Computed values

Q: What does rVV10 give for a thin film exposing the (100) face of ScMnSi (≈8-Å-thick layer with the outermost Mn substituted by Fe, indices in the ordered crystal's lattice basis)?
A: The density of states N(E) averaged over approximately E_F ± 0.2 eV is 0.810 states/eV per atom, the DOS spin polarization near E_F is -10.18 % and the largest on-site spin moment is 1.865 μ_B.

Q: What does HSE give for cubic BaSnO3 [Pm-3m]?
A: The theoretical bandgap energy is 2.5 eV.
Measurements on BaSnO3 (Pm-3m) find a band gap of 3.1 eV (perovskite).

Task: estimate the AM05 result for Rb9BaCu2Sb4 [P1] (two widely spaced dopants) (remark: doubtful: the moment doesn't fit the electron count, so bands are partly filled on this k-mesh).
Answer: cell spin magnetic moment 1.751 μ_B and largest on-site spin moment 0.036 μ_B

Task: estimate the HSE result for a BiAlTe3(010) slab [P21/m] (4.1 Å thick film).
Answer: theoretical smallest direct gap 2.471 eV

Task: estimate the rVV10 result for a neutral S antisite on the Se site (site 2 of 7) in Ti2Pt2SSe7 [P3m1] (36-atom host supercell, chemical potentials taken from the elemental phases).
Answer: E_form -0.4 eV

Q: What does r2SCAN+D3(BJ) give for Li2ThBr6 [P-31m] (remark: doubtful)?
A: The m_e* is 8.13 m_e.

Task: estimate the DFT-LDA result for the (110) surface of BiGaSe3 [P21/m] (13.9 Å film).
Answer: electron affinity χ 4.7 eV

Q: What does HSE give for an Au atom occupying a Cu lattice site in K2NaCuF6 [Fm-3m] (sublattice concentration 1/4)?
A: The theoretical largest energy gap near the Fermi level is 2.963 eV, the theoretical E_LUMO − E_HOMO is 1.156 eV, the cell spin magnetic moment is 4 μ_B and the largest on-site spin moment is 1.204 μ_B.

Q: What does r2SCAN+D3(BJ) give for a sheet of ZrPtSSe3 [Pm] (3 layers) (remark: doubtful)?
A: The electron affinity χ is 4.8 eV.

Q: What does HSE06+D3(BJ) give for a Bi atom occupying a Te lattice site in GaAlTeS [P3m1] (sublattice concentration 1/9) (remark: doubtful: the k-mesh, or the interpolation on it, may be too coarse)?
A: The theoretical largest energy gap near the Fermi level is 0.570 eV, the cell spin magnetic moment is 1 μ_B and the largest on-site spin moment is 0.202 μ_B.

Q: What does r²SCAN give for an YNiSiN(100) slab [P4/nmm] (7.2 Å thick film)?
A: The γ_surf is 1.8 J m⁻².

Q: What does GGA-PBEsol give for Al4SbTe3 [I4/mmm]?
A: The density of states N(E) averaged over approximately E_F ± 0.4 eV is 0.330 states/eV per atom.

Q: What does r²SCAN give for Sc6Bi3Te2S [C2/m]?
A: The ΔE_f is -1.2 eV per atom.

Q: What does HSE give for Sc substituting for Mo in β-MoSi2 [P6222] (1 in 9)?
A: The theoretical E_LUMO − E_HOMO is 0.000 eV.

Q: What does HSE give for ordered CdSe0.25Te0.75 [Pc]?
A: The theoretical largest energy gap near the Fermi level is 1.405 eV and the theoretical E_LUMO − E_HOMO is 1.405 eV.

Q: What does HSE03 give for a CaZrIr2(110) slab [P4/mmm] (11.4 Å thick film) (remark: doubtful: it includes the strain energy of another functional's geometry)?
A: The γ_surf is 1.7 J m⁻².

Q: What does optB88-vdW give for a Sr2Ag2ZrS5(010) slab [C2/m] (5.8 Å thick film)?
A: The electron affinity χ is 4.7 eV.

Task: estimate the MACE-MPA-0 (machine-learned potential) result for Cs3RbAu4O4 [Imm2].
Answer: K_0 23 GPa

Task: estimate the MACE-MPA-0 (machine-learned potential) result for Y3NiTe [P21/m].
Answer: ΔE_f -0.7 eV per atom

Q: What does DFT-LDA give for an orthorhombic Cr2B(010) slab (7.3 Å thick film) (remark: doubtful: it includes the strain energy of another functional's geometry)?
A: The γ_surf is 4.1 J m⁻².

Q: What does BLYP give for Sc2IrNiPt2 [C2/m] (remark: doubtful: it includes the strain energy of another functional's geometry)?
A: The ΔE_f is -0.9 eV per atom.

Task: estimate the HSE06+D3(BJ) result for a neutral Cu interstitial in ZrTa2Pt2Se10 [P3m1] (45-site supercell).
Answer: density of states N(E) averaged over approximately E_F ± 0.4 eV 0.125 states/eV per atom

Task: estimate the GGA-PBEsol result for the (10-10) surface of WRh5 [P-62m] (8.1 Å film).
Answer: γ_surf 3.1 J m⁻²

Q: What does GGA-PBEsol give for a ZrCo2P2(11-20) slab [P-3m1] (5.4 Å thick film)?
A: The work function is 4.4 eV.